Computed values

PBEsol predicts that Al6VCrMn8 in I4/mmm (remark: doubtful) has an elastic constant C13 of 146.5 GPa, an elastic constant C33 of 237.6 GPa, an elastic constant C44 of 123.1 GPa, a largest spin moment on one atom of 1.958 μB, a Poisson's ratio (Hill average) of 0.277 and a longitudinal speed of sound in a polycrystal of 7.179 km/s.